We ran DFT-PBEsol on Ba2SrUO6 (space group Fm-3m) and found that its ΔHf is -3.1 eV/atom. As measured, Ba2SrUO6 (perovskite type) has a formation enthalpy of -3257.3 kJ/mol (298.15 K, solution calorimetry).
When V9W4 (space group R-3m) is calculated with PET-OMat-S (machine-learned potential), the ΔHf is 0.0 eV/atom.